First-principles data

formula  case  functional  remark  log10 of the reaction probability per collision from the gas (300 °C, if the layer doesn't block it)
surface reaction (CH3)2NNH2* → N(CH3)2* + NH2* on Ir(111) precovered with 1.9 (Cp)/nm²  1.61 nm² cell  harmonic transition-state theory on RPBE//rev-vdW-DF2  the layer has a lower arrangement that the search missed; any barrier to entering the layer is left out; may be too fast, as any rise to the separated fragments isn't counted  -9.8
Ru(PF3)5_ads → Ru(PF3)4_ads + PF3_ads on the Ru(0001) slab (areal density of preadsorbed PF3 = 1.9 nm⁻²)  1.59 nm² cell  harmonic transition-state theory on optB88-vdW//rev-vdW-DF2  the same calculation in rev-vdW-DF2 missed its lab check on clean surfaces' barriers; any barrier to entering the layer is left out; the saddle is mainly another motion than the bond's breaking; may be too fast, as any rise to the separated fragments isn't counted; further bonds break past the saddle  -1.2
splitting of surface-bound N2H4 into 2 surface-bound NH2 fragments on the (110) face of molybdenum already carrying 2.7 N(CH3)2 per square nanometer  1.12 nm² cell  harmonic transition-state theory on RPBE//rev-vdW-DF2  any barrier to entering the layer is left out  -1.2
bond cleavage in CH3CH(CH3)OH* yielding CH3C(CH3)OH* and H* on the (111) facet of Rh after preadsorption of 1.9 C5H4Et per nm²  1.57 nm² cell  harmonic transition-state theory on optB88-vdW//rev-vdW-DF2  the same calculation in rev-vdW-DF2 missed its lab check on clean surfaces' barriers; any barrier to entering the layer is left out; may be too fast, as any rise to the separated fragments isn't counted  -3.1